r2SCAN predicts that intermetallic Mo₂Co₂PtNi (No. 123) has a D_calc of 11.99 g/cc, a mean nearest-neighbor separation of 2.507 Å, a cell length a of 3.124 Å, a c of 8.002 Å and an average nearest-neighbor distance at the 8-coordinate Mo site of 2.537 Å.